First-principles data

DFT-HSE06 run on BaRhIrSn2 (I-4m2) finished: density of states within about 0.2 eV of the Fermi energy = 0.257 states/eV per atom, G_VRH = 43.94 GPa, VRH-averaged elastic modulus E = 109.3 GPa, single-crystal elastic constant C11 = 146.6 GPa, single-crystal elastic constant C12 = 51.53 GPa, single-crystal elastic constant C13 = 48.04 GPa
DFT-r2SCAN run on CrNbF6 (P4/mmm), treated as non-magnetic finished: density of states within about 0.2 eV of the Fermi energy = 1.266 states/eV per atom, energy relative to the FM-initialized state = 2914 meV per Cr atom
r2SCAN+SOC run on VRu3 (Pm-3m) finished: density of states within about 0.2 eV of the Fermi energy = 1.119 states/eV per atom
DFT-r2SCAN run on TiHfCr (Imma) finished: density of states within about 0.2 eV of the Fermi energy = 1.556 states/eV per atom, G_VRH = 16.36 GPa, VRH-averaged elastic modulus E = 47.23 GPa, ν (Hill average) = 0.444, v_L (polycrystal) = 4.165 km s⁻¹, aggregate shear-wave velocity V_S = 1.326 km s⁻¹
HSEsol run on FeNiCu2 (I-4m2), on the lattice of FePtCu2 finished: density of states within about 0.2 eV of the Fermi energy = 0.198 states/eV per atom, electron spin polarization in an energy window around E_F = 20.62 %, maximum atom-resolved spin moment = 3.574 μB
r2SCAN+SOC run on Zr2SnC (P63/mmc), keeping the Zr2GeC lattice (remark: doubtful) finished: density of states within about 0.2 eV of the Fermi energy = 0.309 states/eV per atom
rMS-RPBEl run on Co6AlGa (P4/mmm), -0.75% isotropic strain within the (110) plane finished: density of states within about 0.2 eV of the Fermi energy = 0.750 states/eV per atom, electron spin polarization in an energy window around E_F = -54.65 %, maximum atom-resolved spin moment = 1.689 μB
DFT-PBEsol run on YTiCl6 (Fm-3m) finished: density of states within about 0.2 eV of the Fermi energy = 0.641 states/eV per atom, electron spin polarization in an energy window around E_F = 99.86 %, maximum atom-resolved spin moment = 0.817 μB
rMS-RPBEl run on Ta3MoN2 (P3m1), -3% biaxial strain in the (0001) plane finished: density of states within about 0.2 eV of the Fermi energy = 0.467 states/eV per atom, energy difference ΔE with respect to the unstrained lattice = 19.00 meV/atom, average of the two in-plane principal stresses (tension taken as positive) = -8.075 GPa
LAK run on Cd2Si (Fm-3m) finished: density of states within about 0.2 eV of the Fermi energy = 0.168 states/eV per atom, mean Fermi speed = 8.248 10⁵ m/s
DFT-PBEsol run on La3LuBiSb3 (Amm2) finished: density of states within about 0.2 eV of the Fermi energy = 0.154 states/eV per atom
DFT-r2SCAN run on BaIrGeO6 (P312) finished: density of states within about 0.2 eV of the Fermi energy = 0.180 states/eV per atom, electron spin polarization in an energy window around E_F = 79.95 %, maximum atom-resolved spin moment = 1.535 μB